DFT results

formula  symmetry  theory  result
Li2RuVO6  Pc  DFT-r2SCAN  shear modulus 84 GPa; Young's modulus 207 GPa
(1 1 0) chalcopyrite CuAlTe2 surface  -  DFT-r2SCAN  surface energy 0.39 J/m²
MnZn3  #194  DFT-r2SCAN  density 7.46 g/cm³; energy above competing phases -17 meV/atom; cohesive energy 2.01 eV/atom; states at Fermi level 0.39 per eV per atom
GaAl(OH)2F4  Imma  DFT-HSE06  calculated band gap 6.76 eV
NbTeF2  #12  r2SCAN+rVV10  net moment 0.00 μB per atom
LiMn2In  #225  DFT-r2SCAN  energy of formation -0.09 eV per atom
HfTi2O6  #136  DFT-r2SCAN  volume 11.1 Å³ per atom
V2O5  #8  DD-r2SCANH  excess of the least direct gap over the band gap by DD-r2SCANH 0.28 eV
NbAuSn2  #191  DFT-r2SCAN  density 9.39 g/cm³; energy above competing phases 189 meV/atom; cohesive energy 4.06 eV/atom; states at Fermi level 0.60 per eV per atom
(1 0 7) Hf5Zn4 surface  #139  DFT-r2SCAN  surface energy 2.02 J/m²
PtSiO4  Pnc2  DFT-r2SCAN  volume 9.2 Å³ per atom
Ca2TiReO6  #14  DFT-r2SCAN  volume 11.4 Å³ per atom